Calculated properties

HSE06 run on Sr2Pd3CuZn4 [P-4m2] finished: density of states N(E) averaged over approximately EF ± 0.4 eV = 0.308 states/eV per atom
r²SCAN run on Al3W [Pmm2], neutral vacancy on the Al sublattice (VAl) (site 3 of 3), supercell of 32 atoms finished: density of states N(E) averaged over approximately EF ± 0.4 eV = 0.342 states/eV per atom
HISS+SOC run on La4CoBi2 [Cmmm] finished: density of states N(E) averaged over approximately EF ± 0.4 eV = 0.525 states/eV per atom
GGA-PBEsol run on TiTa2Mo5 [I4/mmm] finished: density of states N(E) averaged over approximately EF ± 0.4 eV = 0.794 states/eV per atom
HSE06 run on Mg2P2Pd5 [P4/mmm], Ag dopant on a Pd site (AgPd) (14-fold site), substitution level 1/20 finished: density of states N(E) averaged over approximately EF ± 0.4 eV = 0.177 states/eV per atom
GGA-PBEsol run on AuNi5Sn2 [Ama2], neutral Sn antisite on the Au site (SnAu), supercell of 48 atoms finished: density of states N(E) averaged over approximately EF ± 0.4 eV = 0.662 states/eV per atom
GGA-PBEsol run on Au8BaNi4 [I4/mmm], neutral O at an interstitial site (O(i)), supercell of 26 atoms (remark: doubtful: it relaxed to a cell whose proportions differ from the given one's by over 8%) finished: density of states N(E) averaged over approximately EF ± 0.4 eV = 0.821 states/eV per atom
OFR2 run on Al2Hf5N3 [R-3m], neutral C at an interstitial site (C(i)), supercell of 40 atoms finished: density of states N(E) averaged over approximately EF ± 0.4 eV = 0.337 states/eV per atom
GGA-PBEsol run on CoLaP2Pd [Cmme] finished: density of states N(E) averaged over approximately EF ± 0.4 eV = 0.459 states/eV per atom
GGA-PBEsol run on FeSiTi [P-62m], neutral vacancy on the Fe sublattice (VFe), supercell of 27 atoms finished: density of states N(E) averaged over approximately EF ± 0.4 eV = 0.725 states/eV per atom, net μ_spin per cell = 0.000 μB, largest atomic spin magnetic moment = 0.000 μB
GGA-PBEsol run on Pt4PdAu [P4/mmm], neutral Pt-on-Pd antisite, 24-atom cell finished: density of states N(E) averaged over approximately EF ± 0.4 eV = 1.299 states/eV per atom
HSE06 run on Ti2TaMoAl8 [Pmm2], Fe substituting for Al (site 3 of 8), 1 in 16 finished: density of states N(E) averaged over approximately EF ± 0.4 eV = 0.341 states/eV per atom, spin polarisation in the vicinity of the Fermi level = -6.16 %, net μ_spin per cell = 1.591 μB, largest atomic spin magnetic moment = 2.764 μB
PBEsol+D3(BJ) run on InBi [P4/nmm] finished: density of states N(E) averaged over approximately EF ± 0.4 eV = 0.353 states/eV per atom
HSE06+D3(BJ) run on As2BiSb [R3m], Te dopant on an As site (TeAs) (next to 3 Sb), substitution level 1/14 finished: density of states N(E) averaged over approximately EF ± 0.4 eV = 0.234 states/eV per atom
LDA run on In3Te3Y10 [P-62m] finished: density of states N(E) averaged over approximately EF ± 0.4 eV = 0.837 states/eV per atom
GGA-PBEsol run on Zr10MoW [P-1] finished: density of states N(E) averaged over approximately EF ± 0.4 eV = 1.323 states/eV per atom, polycrystalline shear modulus in the Voigt-Reuss-Hill approximation = 39.32 GPa, Hill-averaged Young's modulus = 104.8 GPa, highest zone-center phonon frequency of the computed cell = 197.8 cm⁻¹, ΔH_mix relative to Zr5Mo (C2/m) and Zr5W (C2/m) = 0.119 meV atom⁻¹, νH = 0.332
HSE06 run on RuZn6 [Fm-3m] finished: density of states N(E) averaged over approximately EF ± 0.4 eV = 0.290 states/eV per atom
HISS run on Au2BaGeSn [P4/nmm], neutral vacancy on the Ge sublattice (VGe), supercell of 30 atoms finished: density of states N(E) averaged over approximately EF ± 0.4 eV = 0.329 states/eV per atom
rMS-RPBEl run on TaWS2Se2, Br substituting for Se (next to 1 Ta and 2 W) in a sheet, 1 in 12 finished: density of states N(E) averaged over approximately EF ± 0.4 eV = 0.400 states/eV per atom
TM run on CHfRu3 [Pm-3m], neutral Hf antisite on the Ru site (HfRu), supercell of 40 atoms finished: density of states N(E) averaged over approximately EF ± 0.4 eV = 0.374 states/eV per atom
GGA-PBEsol run on Al3AuSi2Y3 [P31m] finished: density of states N(E) averaged over approximately EF ± 0.4 eV = 0.454 states/eV per atom
r2SCAN-L run on C2N3Nb3Ta2 [P3m1] finished: density of states N(E) averaged over approximately EF ± 0.4 eV = 0.461 states/eV per atom
HSE06 run on Ag6Al11GaLa6Pd6 [Cmm2] finished: density of states N(E) averaged over approximately EF ± 0.4 eV = 0.532 states/eV per atom
GGA-PBEsol run on Cr2GaC MAX phase [P63/mmc], Mn substituting for Cr, 1 in 16 finished: density of states N(E) averaged over approximately EF ± 0.4 eV = 0.879 states/eV per atom, spin polarisation in the vicinity of the Fermi level = 0.51 %, net μ_spin per cell = 0.935 μB, largest atomic spin magnetic moment = 1.350 μB